According to r²SCAN, BaMg2RuGa in P4/mmm (remark: metallic, and in good metals electrons carry most of the heat) has a B/G of 2.09, a longitudinal elastic wave velocity (v$_l$) of 4.39 km s⁻¹, a transverse speed of sound of 2.37 km s⁻¹, a Debye velocity of 2.65 km s⁻¹, a Debye temperature (Θ$_D$) of 269 K and a κ$_{min}$ of 0.59 W/mK.
According to r²SCAN, cubic Sr$_5$Ir$_6$O$_{18}$ in Im$\bar{3}$ has an Ir 5d orbital occupancy per atom of 6.6, an occupied Ir 5d band center relative to the Fermi level of -3.67 eV, an O 2p orbital occupancy per atom of 5.0 and an occupied O 2p band center relative to the Fermi level of -4.38 eV.
According to r²SCAN, BaSr2WO6 in P21/c has a ⟨V$_{Bader}$⟩(Ba) of 23.6 Å3, a ⟨V$_{Bader}$⟩(Sr) of 17.1 Å3, a ⟨V$_{Bader}$⟩(W) of 8.7 Å3 and a ⟨V$_{Bader}$⟩(O) of 15.1 Å3.
At the r²SCAN level, cubic K$_2$NaTlF$_6$ in Fm$\bar{3}$m shows an average partial charge on potassium by Bader partitioning of 0.91 e, an average partial charge on sodium by Bader partitioning of 0.90 e, an average partial charge on thallium by Bader partitioning of 1.91 e and an average partial charge on fluorine by Bader partitioning of -0.77 e.